When LuHfIrZn intermetallic (space group P4/nmm, #129) is calculated with DFT-r2SCAN, the calculated band gap is 0.00 eV. We ran r2SCAN+rVV10 on alpha-PbO2-type MnF2 and found that its net magnetic moment is 0.00 μB per atom. When RuO2F2 (space group Fdd2, #43) is calculated with DFT-r2SCAN, the formation energy is -1.29 eV per atom. We ran DFT-r2SCAN on Li2PtPb (space group F-43m) and found that its net magnetic moment is 0.00 μB per atom. We ran DFT-r2SCAN on CsBiF6 (cesium bismuth fluoride) (space group R-3, #148) and found that its net magnetic moment is 0.00 μB per atom. When SrMgF4 (strontium magnesium fluoride) (space group Cmc21, #36) is calculated with r2SCAN+rVV10, the net magnetic moment is 0.00 μB per atom. When TlLuMg3S5 (space group P2/m) is calculated with r2SCAN+rVV10, the formation energy is -1.67 eV per atom. We ran r2SCAN+rVV10 on Sn9Si16O30S20 (space group C2) and found that its bulk modulus is 33 GPa. When Lu2Pd4ZnIn intermetallic (space group P4/mmm, #123) is calculated with DFT-PBE, the density is 10.84 g/cm³, the energy above competing phases is 18 meV/atom, the cohesive energy is 4.10 eV/atom and the states at Fermi level is 0.53 per eV per atom. We ran DFT-PBE on BaCrS2 (barium chromium sulfide) (space group P4/nmm, #129) and found that its density is 4.38 g/cm³, its energy above competing phases is 62 meV/atom and its cohesive energy is 4.34 eV/atom. We ran DFT-PBEsol on Ca2HgTeO6 (space group P-1) and found that its density is 6.18 g/cm³. When Ra4Pa2O9 (space group P21/c) (no spin) is calculated with DFT-r2SCAN, the calculated least direct gap is 3.48 eV. We ran r2SCAN+rVV10 on CsThI3 (cesium thorium iodide) (space group Imm2, #44) (remark: the magnetic order is undecided) and found that its net magnetic moment is 0.02 μB per atom. We ran DFT-r2SCAN on CaThF6 (calcium thorium fluoride) (space group P-6m2, #187) and found that its net magnetic moment is 0.00 μB per atom. We ran r2SCAN+U on Ni2FeSbO6 (space group R3, #146) and found that its formation energy is -1.50 eV per atom. When CoRuP (cobalt ruthenium phosphide) (space group Pnma, #62) is calculated with DFT-r2SCAN, the net magnetic moment is 0.55 μB per atom. We ran DFT-r2SCAN on K2Au3Pb intermetallic (space group P63/mmc, #194) and found that its density is 9.43 g/cm³, its energy above competing phases is 96 meV/atom, its cohesive energy is 2.73 eV/atom and its states at Fermi level is 0.31 per eV per atom. When Sr2LuSbO6 (space group C2/m, #12) is calculated with DFT-r2SCAN, the net magnetic moment is 0.00 μB per atom. When FeO3 (space group Pm-3m) is calculated with r2SCAN+U, the density is 3.46 g/cm³, the energy above competing phases is 748 meV/atom and the states at Fermi level is 0.73 per eV per atom. We ran DFT-HSE06 on CsRbAu2Cl6 (cesium rubidium gold chloride) (space group I-4m2, #119) and found that its calculated least direct gap is 0.98 eV. When LaCoNS (space group P63mc) is calculated with r2SCAN+rVV10, the calculated least direct gap is 0.89 eV. We ran DFT-r2SCAN on NiZr4S8 (nickel zirconium sulfide) (space group F-43m, #216) (remark: the magnetic order is undecided) and found that its net magnetic moment is 0.01 μB per atom. We ran DFT-PBE on YCu2O4 (yttrium copper oxide) (space group I41/a, #88) and found that its formation energy is -1.66 eV per atom. When hexagonal close-packed Os is calculated with DFT-r2SCAN, the formation energy is 0.00 eV per atom. When BaTa2O6 (barium tantalum oxide) (space group C2/m, #12) is calculated with DFT-r2SCAN, the bulk modulus is 94 GPa. We ran r2SCAN+U on CaNiO3 (calcium nickel oxide) (space group P63/mmc, #194) and found that its formation energy is -1.77 eV per atom. When MgBe5SiC4 (space group R3m, #160) is calculated with DFT-r2SCAN, the formation energy is -0.12 eV per atom. When SnP2Se2S4 (space group P1) is calculated with rev-vdW-DF2, the formation energy is -0.24 eV per atom. When V3Fe2B14 (vanadium iron boride) (space group R-3m, #166) is calculated with DFT-r2SCAN, the net magnetic moment is 0.00 μB per atom. When CsSO3F (space group R3m, #160) is calculated with DFT-HSE06, the volume is 21.8 Å³ per atom. When NaSbTeSe (space group R3m) is calculated with HSE06+D3, the calculated band gap is 1.37 eV. When Cs13Fe4O17 (cesium iron oxide) (space group P1, #1) is calculated with r2SCAN+U, the formation energy is -1.46 eV per atom.